Task: estimate the PBE result for NiCu2 (space group C2/m).
Answer: closest atom–atom distance 2.483 Å

Q: What does LDA give for the (100) surface of rutile VO2 (space group P42/mnm) (6.8 Å film) (remark: doubtful)?
A: The closest atom–atom distance is 1.737 Å.

Task: estimate the PBEsol result for Ag3Ni2 (space group #12).
Answer: closest atom–atom distance 2.381 Å

Q: What does PBEsol give for BiSb3Te6 (space group Cm)?
A: The closest atom–atom distance is 2.868 Å.

Q: What does PBE give for ordered Sc0.75In0.25N (space group #12)?
A: The closest atom–atom distance is 2.217 Å.

Q: What does PBE give for ordered Hf0.5Ti0.5O2 (space group #14)?
A: The closest atom–atom distance is 1.957 Å.

Task: estimate the PBE result for AgIn (space group #12).
Answer: closest atom–atom distance 2.907 Å

Q: What does PBE give for GaK3P2 (space group #15)?
A: The closest atom–atom distance is 2.174 Å.

Q: What does PBEsol give for Al2B3N5 (space group #5)?
A: The closest atom–atom distance is 1.579 Å.

Q: What does PBEsol give for ordered Cd0.75Zn0.25S0.25Se0.75 (space group #8)?
A: The closest atom–atom distance is 2.421 Å.

Task: estimate the PBE result for ordered CoGe0.5Si0.5 (space group #4).
Answer: closest atom–atom distance 2.326 Å

Task: estimate the PBEsol result for Ba2CaB2O6 (space group C2/m).
Answer: closest atom–atom distance 1.388 Å